DFT results

r2SCAN meta-GGA run on Mg14HfBi [P-6m2] finished: ΔHf = 0.02 eV atom⁻¹
r2SCAN meta-GGA run on IrZnIn [Imma] finished: ΔHf = -0.27 eV atom⁻¹
r²SCAN+rVV10 run on Zn2HfCl8 [C2/m] finished: ΔHf = -1.71 eV atom⁻¹
r2SCAN meta-GGA run on HfVMo [Imma] finished: ΔHf = -0.14 eV atom⁻¹
r2SCAN meta-GGA run on Fe3Ni12Ge [P4/mmm] finished: ΔHf = -0.15 eV atom⁻¹
r²SCAN+rVV10 run on Rb2InBr3 [C2/c] finished: ΔHf = -1.54 eV atom⁻¹
r2SCAN meta-GGA run on ScFePt2 [P4/mmm] finished: ΔHf = -0.85 eV atom⁻¹
r2SCAN meta-GGA run on SrNpZrO6 [P-31c] finished: ΔHf = -3.35 eV atom⁻¹
r2SCAN meta-GGA run on W9C4 [R32] finished: ΔHf = 0.01 eV atom⁻¹
r²SCAN+rVV10 run on La4BiSe3 [Pmmm] finished: ΔHf = -2.00 eV atom⁻¹
r2SCAN meta-GGA run on Sc8Ge3AsTe4 [R-3m] finished: ΔHf = -1.28 eV atom⁻¹
r²SCAN+rVV10 run on LiCuZrTe3 [C2/m] finished: ΔHf = -0.83 eV atom⁻¹
r2SCAN meta-GGA run on WMo14Cr [P4/mmm] finished: ΔHf = 0.04 eV atom⁻¹
r2SCAN meta-GGA run on Ni3Rh7 [P-1] finished: ΔHf = 0.04 eV atom⁻¹
r²SCAN+rVV10 run on RbSrTmBr6 [P-31c] finished: ΔHf = -2.19 eV atom⁻¹
r²SCAN+rVV10 run on Tl4CaBr6 [R-3c] finished: ΔHf = -1.31 eV atom⁻¹